DFT results

At the DFT (r2SCAN) level, Li7TlCo8C32O32 (R3m) shows an E_form of -0.82 eV atom⁻¹.
At the DFT (r2SCAN) level, La7Sc8ThO24 (P-1, triclinic) shows an E_form of -3.80 eV atom⁻¹.
According to hybrid DFT (HSE06), GeSi7 (P6_3mc, hexagonal) has an E_form of 0.01 eV atom⁻¹.
According to DFT (r2SCAN), K4MgAl2SiO8 (P-4, tetragonal) has an E_form of -2.65 eV atom⁻¹.
According to DFT (r2SCAN), Ba8Ac2In5SbO20 (Pmmm, orthorhombic) has an E_form of -2.54 eV atom⁻¹.
At the DFT (r2SCAN) level, RbNaO (P4/nmm, tetragonal) shows an E_form of -1.21 eV atom⁻¹.
At the DFT (r2SCAN) level, VWSb (I4/mmm, tetragonal) shows an E_form of -0.04 eV atom⁻¹.
At the DFT (r2SCAN) level, alpha-SnO shows an E_form of -1.36 eV atom⁻¹. When it is measured, the formation enthalpy is -285.8 kJ/mol (298 K).
According to r2SCAN+rVV10, Ba5Bi2Te2 (R3) has an E_form of -1.57 eV atom⁻¹.
According to DFT (r2SCAN), LiAl7Ta16O48 (Fmmm, orthorhombic) has an E_form of -3.06 eV atom⁻¹.
According to DFT (r2SCAN), Cu2CdZrO4 (P2/c) has an E_form of -1.84 eV atom⁻¹.
According to hybrid DFT (HSE06), rhombohedral Pb2ScNbO6 (R3, rhombohedral) has an E_form of -2.34 eV atom⁻¹.